[PBEsol] GaN (wurtzite), La content 8.33% of cation sites, (0001) growth plane, -1% biaxial strain, one quasi-random Ga44La4N48 simulation cell, free of domain walls (remark: not checked against measurements): piezoelectric constant e33 = 0.79 C/m², piezoelectric constant e31 = -0.57 C/m², piezoelectric constant e15 = -0.42 C/m², piezoelectric constant e31,f of a clamped film = -0.83 C/m²
[r2SCAN+rVV10] (Ca, Si)-codoped w-Al0.67Sc0.33N with Ca on 2.08% and Si on 2.08% of cation sites, cell and ions relaxed to zero stress, one Al30Sc16SiCaN48 SQS cell, single ferroelectric domain (remark: not checked against measurements): piezoelectric constant e33 = 2.52 C/m², piezoelectric constant e31 = -0.69 C/m², piezoelectric constant e15 = -0.27 C/m², piezoelectric constant e31,f of a clamped film = -2.31 C/m²
[r2SCAN] (Mg, Hf)-codoped w-AlN with Mg on 12.5% and Hf on 12.5% of cation sites, cell and ions relaxed to zero stress, one Al36Mg6Hf6N48 SQS cell, single ferroelectric domain (remark: not checked against measurements): piezoelectric constant e33 = 2.34 C/m², piezoelectric constant e31 = -0.72 C/m², piezoelectric constant e15 = -0.25 C/m², piezoelectric constant e31,f of a clamped film = -1.84 C/m²
[r2SCAN+rVV10] (Be, Si)-codoped w-AlN with Be on 4.17% and Si on 4.17% of cation sites, cell and ions relaxed to zero stress, one Al44Be2Si2N48 SQS cell, single ferroelectric domain (remark: not checked against measurements): piezoelectric constant e33 = 1.46 C/m², piezoelectric constant e31 = -0.57 C/m², piezoelectric constant e15 = -0.28 C/m², piezoelectric constant e31,f of a clamped film = -0.97 C/m²
[r2SCAN] (Ca, Hf)-codoped w-AlN with Ca on 8.33% and Hf on 8.33% of cation sites, (0001) growth plane, +2% biaxial strain, one quasi-random Al40Ca4Hf4N48 simulation cell, free of domain walls (remark: not checked against measurements): piezoelectric constant e33 = 2.17 C/m², piezoelectric constant e31 = -0.52 C/m², piezoelectric constant e15 = -0.19 C/m², piezoelectric constant e31,f of a clamped film = -1.50 C/m²
[HSE06] (Mg, Ge)-codoped w-GaN with Mg on 12.5% and Ge on 12.5% of cation sites, cell and ions relaxed to zero stress, one Ga36Mg6Ge6N48 SQS cell, single ferroelectric domain (remark: not checked against measurements): piezoelectric constant e33 = 0.83 C/m², piezoelectric constant e31 = -0.42 C/m², piezoelectric constant e15 = -0.29 C/m², piezoelectric constant e31,f of a clamped film = -0.64 C/m²
[LDA] BeO (wurtzite), Zn content 50% of cation sites, cell and ions relaxed to zero stress, one Be24Zn24O48 SQS cell, single ferroelectric domain (remark: not checked against measurements): piezoelectric constant e33 = 1.15 C/m², piezoelectric constant e31 = -0.46 C/m², piezoelectric constant e15 = -0.33 C/m², piezoelectric constant e31,f of a clamped film = -0.90 C/m²
[r2SCAN+rVV10] wurtzite AlN with Gd on 16.7% of the cation sites, (0001) film at -3% biaxial strain, one quasi-random Al40Gd8N48 cell, single domain (remark: not checked against measurements): piezoelectric constant e33 = 1.00 C/m², piezoelectric constant e31 = -0.77 C/m², piezoelectric constant e15 = -0.66 C/m², piezoelectric constant e31,f of a clamped film = -1.11 C/m²
[r2SCAN+rVV10] wurtzite GaN with B on 8.33% of the cation sites, (0001) film at +2% biaxial strain, one quasi-random Ga44B4N48 cell, single domain (remark: not checked against measurements): piezoelectric constant e33 = 0.93 C/m², piezoelectric constant e31 = -0.19 C/m², piezoelectric constant e15 = -0.12 C/m², piezoelectric constant e31,f of a clamped film = -0.42 C/m²
[PBEsol] (Ca, Si)-codoped w-GaN with Ca on 8.33% and Si on 8.33% of cation sites, (0001) growth plane, +2% biaxial strain, one quasi-random Ga40Ca4Si4N48 simulation cell, free of domain walls (remark: not checked against measurements): piezoelectric constant e33 = 1.11 C/m², piezoelectric constant e31 = -0.22 C/m², piezoelectric constant e15 = -0.20 C/m², piezoelectric constant e31,f of a clamped film = -0.57 C/m²
[r2SCAN] Al0.75Sc0.25N (wurtzite), Ga content 16.7% of cation sites, (0001) growth plane, 0% biaxial strain, one quasi-random Al28Sc12Ga8N48 simulation cell, free of domain walls (remark: not checked against measurements): piezoelectric constant e33 = 1.94 C/m², piezoelectric constant e31 = -0.64 C/m², piezoelectric constant e15 = -0.26 C/m², piezoelectric constant e31,f of a clamped film = -1.57 C/m²
[LDA] GaN (wurtzite), La content 16.7% of cation sites, cell and ions relaxed to zero stress, one Ga40La8N48 SQS cell, single ferroelectric domain (remark: not checked against measurements): piezoelectric constant e33 = 1.03 C/m², piezoelectric constant e31 = -0.58 C/m², piezoelectric constant e15 = -0.49 C/m², piezoelectric constant e31,f of a clamped film = -0.97 C/m²
[PBEsol] wurtzite AlN with Ca on 16.7% of the cation sites and Si on 16.7% of the cation sites, (0001) film at 0% biaxial strain, one quasi-random Al32Ca8Si8N48 cell, single domain (remark: not checked against measurements): piezoelectric constant e33 = 1.19 C/m², piezoelectric constant e31 = -0.60 C/m², piezoelectric constant e15 = -0.38 C/m², piezoelectric constant e31,f of a clamped film = -1.04 C/m²
[LDA] polar orthorhombic (Pca21) ZrO2 with N on 3.12% of the anion sites and compensating vacancies on 1.56% of the O sites, (001) film, biaxial misfit strain 0%, Zr32O61N2 computational cell, one domain, axis 1 longest, P defined relative to fluorite and pointing along axis 3 (remark: not checked against measurements): piezoelectric constant e33 = -1.39 C/m², piezoelectric constant e31 = -0.87 C/m², piezoelectric constant e32 = -1.50 C/m², piezoelectric constant e15 = -0.11 C/m², piezoelectric constant e24 = 0.75 C/m²
[r2SCAN] wurtzite Al0.67Sc0.33N with Y on 16.7% of the cation sites, (0001) film at -1% biaxial strain, one quasi-random Al24Sc16Y8N48 cell, single domain (remark: not checked against measurements): piezoelectric constant e33 = 2.51 C/m², piezoelectric constant e31 = -0.79 C/m², piezoelectric constant e15 = -0.31 C/m², piezoelectric constant e31,f of a clamped film = -2.56 C/m²
[r2SCAN+rVV10] AlN (wurtzite), Fe content 4.17% of cation sites, cell and ions relaxed to zero stress, one Al46Fe2N48 SQS cell, single ferroelectric domain (remark: not checked against measurements): piezoelectric constant e33 = 1.47 C/m², piezoelectric constant e31 = -0.59 C/m², piezoelectric constant e15 = -0.30 C/m², piezoelectric constant e31,f of a clamped film = -1.01 C/m²
[r2SCAN+rVV10] (Ca, Hf)-codoped w-Al0.67Sc0.33N with Ca on 8.33% and Hf on 8.33% of cation sites, cell and ions relaxed to zero stress, one Al24Sc16Hf4Ca4N48 SQS cell, single ferroelectric domain (remark: not checked against measurements; functionals disagree widely): piezoelectric constant e33 = 3.22 C/m²
[r2SCAN] polar orthorhombic (Pca21) Hf0.75Zr0.25O2 with Al on 12.5% of the cation sites and compensating vacancies on 3.12% of the O sites, stress-free, one quasi-random Hf21Zr7Al4O62 cell, single domain, axis 1 the long one and 3 along the polarization as counted from fluorite (remark: not checked against measurements): piezoelectric constant e33 = -2.58 C/m², piezoelectric constant e31 = -2.34 C/m², piezoelectric constant e32 = -1.26 C/m², piezoelectric constant e15 = -0.09 C/m², piezoelectric constant e24 = 0.58 C/m²
[PBEsol] Al,Ce-codoped polar orthorhombic (Pca2_1) HfO2 with Al on 12.5% and Ce on 6.25% of the cation sites and compensating vacancies on 3.12% of the O sites, zero external stress, one Hf26Al4Ce2O62 SQS supercell, one domain, index 1 for the long axis and 3 for the polar axis, pointing along P relative to fluorite (remark: not checked against measurements): piezoelectric constant e33 = -2.34 C/m², piezoelectric constant e31 = -1.33 C/m², piezoelectric constant e32 = -1.66 C/m², piezoelectric constant e15 = -0.04 C/m², piezoelectric constant e24 = 0.69 C/m²
[PBEsol] polar orthorhombic (Pca21) ZrO2 with Al on 6.25% of the cation sites, Gd on 6.25% of the cation sites and compensating vacancies on 3.12% of the O sites, stress-free, one quasi-random Zr28Al2Gd2O62 cell, single domain, axis 1 the long one and 3 along the polarization as counted from fluorite (remark: not checked against measurements; a more distorted form of the stress-free polar phase is lower): piezoelectric constant e33 = -1.96 C/m², piezoelectric constant e31 = -1.57 C/m², piezoelectric constant e32 = -1.59 C/m², piezoelectric constant e15 = -0.20 C/m², piezoelectric constant e24 = 0.83 C/m²
[HSE06] Hf0.5Zr0.5O2 (polar orthorhombic Pca2₁) doped with Mn on 6.25% of the cation sublattice and charge-balanced by vacancies on 3.12% of O sites, zero external stress, one Hf15Zr15Mn2O62 SQS supercell, one domain, index 1 for the long axis and 3 for the polar axis, pointing along P relative to fluorite (remark: not checked against measurements): piezoelectric constant e33 = -0.99 C/m², piezoelectric constant e31 = -1.52 C/m², piezoelectric constant e32 = -1.45 C/m², piezoelectric constant e15 = -0.24 C/m², piezoelectric constant e24 = 0.50 C/m²
[r2SCAN] ZrO2 (polar orthorhombic Pca2₁) doped with Ba on 3.12% of the cation sublattice and charge-balanced by vacancies on 1.56% of O sites, single-domain (111) epitaxial film at +1% in-plane biaxial strain, single Zr31BaO63 SQS, 1 ∥ long axis, 3 ∥ polarization defined relative to the fluorite phase (remark: not checked against measurements): piezoelectric constant e33 = -1.37 C/m², piezoelectric constant e31 = -2.29 C/m², piezoelectric constant e32 = -2.08 C/m², piezoelectric constant e15 = -0.42 C/m², piezoelectric constant e24 = 0.61 C/m²
[PBEsol] wurtzite polymorph of GaN, (0001) film, equibiaxial in-plane strain +1%, uniformly polarized single domain (remark: not checked against measurements): piezoelectric constant e33 = 0.86 C/m², piezoelectric constant e31 = -0.33 C/m², piezoelectric constant e15 = -0.24 C/m², piezoelectric constant e31,f of a clamped film = -0.54 C/m²
[r2SCAN+rVV10] ZrO2 (polar orthorhombic Pca2₁) doped with Al on 6.25% of the cation sublattice and charge-balanced by vacancies on 1.56% of O sites, single-domain (001) epitaxial film at 0% in-plane biaxial strain, single Zr30Al2O63 SQS, 1 ∥ long axis, 3 ∥ polarization defined relative to the fluorite phase (remark: not checked against measurements): piezoelectric constant e33 = -1.34 C/m², piezoelectric constant e31 = -1.20 C/m², piezoelectric constant e32 = -2.03 C/m², piezoelectric constant e15 = -0.15 C/m², piezoelectric constant e24 = 1.08 C/m²
[LDA] (Ca, Ge)-codoped w-AlN with Ca on 8.33% and Ge on 8.33% of cation sites, cell and ions relaxed to zero stress, one Al40Ca4Ge4N48 SQS cell, single ferroelectric domain (remark: not checked against measurements): piezoelectric constant e33 = 1.57 C/m², piezoelectric constant e31 = -0.60 C/m², piezoelectric constant e15 = -0.42 C/m², piezoelectric constant e31,f of a clamped film = -1.16 C/m²
[r2SCAN] GaN (wurtzite), Er content 33.3% of cation sites, cell and ions relaxed to zero stress, one Ga32Er16N48 SQS cell, single ferroelectric domain (remark: not checked against measurements): piezoelectric constant e33 = 1.72 C/m², piezoelectric constant e31 = -0.59 C/m², piezoelectric constant e15 = -0.30 C/m², piezoelectric constant e31,f of a clamped film = -1.50 C/m²
[r2SCAN] (Sr, Hf)-codoped w-AlN with Sr on 25% and Hf on 25% of cation sites, cell and ions relaxed to zero stress, one Al24Sr12Hf12N48 SQS cell, single ferroelectric domain (remark: not checked against measurements): piezoelectric constant e33 = 1.65 C/m², piezoelectric constant e31 = -0.40 C/m², piezoelectric constant e15 = -0.30 C/m², piezoelectric constant e31,f of a clamped film = -1.41 C/m²
[HSE06] polar orthorhombic (Pca21) HfO2 with Y on 6.25% of the cation sites, Si on 3.12% of the cation sites and compensating vacancies on 1.56% of the O sites, stress-free, one quasi-random Hf29Y2SiO63 cell, single domain, axis 1 the long one and 3 along the polarization as counted from fluorite (remark: not checked against measurements): piezoelectric constant e33 = -0.88 C/m², piezoelectric constant e31 = -1.22 C/m², piezoelectric constant e32 = -1.00 C/m², piezoelectric constant e15 = -0.11 C/m², piezoelectric constant e24 = 0.55 C/m²
[HSE06] wurtzite Al0.75Sc0.25N with 8.33% Zn on the cation sublattice and 8.33% O on the anion sublattice, cell and ions relaxed to zero stress, one Al32Sc12Zn4N44O4 SQS cell, single ferroelectric domain (remark: not checked against measurements): piezoelectric constant e33 = 2.35 C/m², piezoelectric constant e31 = -0.71 C/m², piezoelectric constant e15 = -0.27 C/m², piezoelectric constant e31,f of a clamped film = -1.99 C/m²
[r2SCAN+rVV10] wurtzite Al0.67Sc0.33N with Hf on 12.5% of the cation sites and compensating vacancies on 4.17% of the cation sites, stress-free, one quasi-random Al24Sc16Hf6N48 cell, single domain (remark: not checked against measurements; functionals disagree widely): piezoelectric constant e33 = 3.42 C/m²
[LDA] ZrO2 (polar orthorhombic Pca2₁) doped with Y on 6.25% of the cation sublattice and charge-balanced by vacancies on 1.56% of O sites, single-domain (111) epitaxial film at +1% in-plane biaxial strain, single Zr30Y2O63 SQS, 1 ∥ long axis, 3 ∥ polarization defined relative to the fluorite phase (remark: not checked against measurements): piezoelectric constant e33 = -1.36 C/m², piezoelectric constant e31 = -0.79 C/m², piezoelectric constant e32 = -1.56 C/m², piezoelectric constant e15 = -0.09 C/m², piezoelectric constant e24 = 0.82 C/m²
[LDA] polar orthorhombic (Pca21) Hf0.5Zr0.5O2 with Ga on 6.25% of the cation sites, Sc on 6.25% of the cation sites and compensating vacancies on 3.12% of the O sites, stress-free, one quasi-random Hf14Zr14Ga2Sc2O62 cell, single domain, axis 1 the long one and 3 along the polarization as counted from fluorite (remark: not checked against measurements; a more distorted form of the stress-free polar phase is lower): piezoelectric constant e33 = -2.25 C/m², piezoelectric constant e31 = -2.40 C/m², piezoelectric constant e32 = -2.21 C/m², piezoelectric constant e15 = -0.23 C/m², piezoelectric constant e24 = 0.47 C/m²